DFT results

According to PBEsol+DMFT, neutral antisite Ga on the Fe sublattice (GaFe) in yttrium iron gallium carbide YFe$_2$Ga$_2$C (No. 123) (24-atom cell) has a largest local d moment surviving at long times in the paramagnet of 0.494 μ_B and a largest unscreened (instantaneous) d-shell local moment of 1.787 μ_B. According to PBEsol+DMFT, a neutral Au vacancy defect (VAu) in nickel gold antimonide NiAu$_2$Sb$_6$ (No. 162) (27-atom cell) has a largest local d moment surviving at long times in the paramagnet of 0.042 μ_B and a largest unscreened (instantaneous) d-shell local moment of 0.966 μ_B. According to PBEsol+DMFT, a (100) slab of Cd$_4$MnS$_4$Se (No. 82) (9.2 Å film) has a largest local d moment surviving at long times in the paramagnet of 4.751 μ_B and a largest unscreened (instantaneous) d-shell local moment of 4.777 μ_B. At the PBEsol+DMFT level, Mn on the Ta site (MnTa) in D022 TaAl$_3$ (No. 139) (20% Mn) shows a largest local d moment surviving at long times in the paramagnet of 2.152 μ_B and a largest unscreened (instantaneous) d-shell local moment of 2.626 μ_B. According to PBEsol+DMFT, the vanadium aluminum oxide VAlO$_3$ (No. 11) (remark: not the ground state) has a largest local d moment surviving at long times in the paramagnet of 1.951 μ_B and a largest unscreened (instantaneous) d-shell local moment of 2.136 μ_B. According to PBEsol+DMFT, Al on the Ga site (AlGa) (next to 4 Co and 4 Fe) in FeCo$_3$Ga$_4$ intermetallic (No. 123) (12.5% Al) (remark: doubtful: the result may owe much to the strain of another method's geometry) has a largest local d moment surviving at long times in the paramagnet of 0.770 μ_B and a largest unscreened (instantaneous) d-shell local moment of 1.841 μ_B. According to PBEsol+DMFT, Fe on the Ni site (FeNi) in wolframite-type NiMoO$_4$ (No. 13) (1 in 4) (remark: not the ground state) has a largest local d moment surviving at long times in the paramagnet of 3.717 μ_B and a largest unscreened (instantaneous) d-shell local moment of 3.761 μ_B. At the PBEsol+DMFT level, a (110) slab of RuPt$_5$ intermetallic (No. 123) (3.9 Å film) shows a largest local d moment surviving at long times in the paramagnet of 0.352 μ_B, a largest unscreened (instantaneous) d-shell local moment of 1.671 μ_B and a quasiparticle mass enhancement 1/Z of 1.095.